When H at the Σ5 CSL twist boundary on the (001) plane of fcc Rh (interstitial segregant, 2.77 atoms/nm² of boundary) is calculated with LAK + Landauer transport (remark: the same calculation in r2SCAN missed its lab check on pure metals' clean boundaries; may not be converged), the additional specific resistance due to the solute is 0.020 fΩ m², the RA product is 0.396 fΩ m², the mean electron reflection probability is 48.7 % and the ballistic Landauer conductance per unit area is 1.231 ×10¹⁵ S/m².
When high-Σ asymmetric grain boundary in fcc Cu (Σ75, 52.2°, planes (3 -4 0)/(2 -11 10)) with interstitial S (rank 2 among 62 sites, lowest MLIP energy first, solute density 1.04 nm⁻²) is calculated with LAK + Landauer transport (remark: the same calculation in r2SCAN missed its lab check on pure metals' clean boundaries), the additional specific resistance due to the solute is 0.111 fΩ m², the RA product is 0.313 fΩ m², the mean electron reflection probability is 26.7 % and the ballistic Landauer conductance per unit area is 0.8546 ×10¹⁵ S/m².
We ran r2SCAN + Landauer transport on F at the Σ3 (111)[1-10] symmetric tilt grain boundary in bcc Mo (interstitial, 1.45 solute atoms per nm²) (remark: this method missed its lab check on pure metals' clean boundaries; may not be converged) and found that its additional specific resistance due to the solute is 0.039 fΩ m², its RA product is 0.824 fΩ m², its mean electron reflection probability is 49.9 % and its ballistic Landauer conductance per unit area is 0.6058 ×10¹⁵ S/m².
We ran r2SCAN + Landauer transport on F (interstitial) at a grain boundary in NiAl (CsCl prototype, symmetric tilt, Σ5 (310)[001]) (solute concentration per unit boundary area: 1.29 nm⁻²) (remark: this method missed its lab check on pure metals' clean boundaries) and found that its additional specific resistance due to the solute is 0.090 fΩ m², its RA product is 0.665 fΩ m², its mean electron reflection probability is 40.0 % and its ballistic Landauer conductance per unit area is 0.6010 ×10¹⁵ S/m².
We ran LAK + Landauer transport on O at the 86° (8 -9 1 5)/(4 -3 -1 -15) asymmetric GB in hcp Ru (most stable arrangement found, 3.86 solute atoms per nm²) (remark: the same calculation in r2SCAN missed its lab check on pure metals' clean boundaries; the solute changed the boundary's structure; a lower structure may exist) and found that its additional specific resistance due to the solute is 0.098 fΩ m², its RA product is 0.920 fΩ m², its 1 − T̄ for electrons incident from the (8 -9 1 5) grain (T̄ = mean transmission probability) is 57.4 %, its 1 − T̄ for electrons incident from the (4 -3 -1 -15) grain (T̄ = mean transmission probability) is 63.0 % and its ballistic Landauer conductance per unit area is 0.6544 ×10¹⁵ S/m².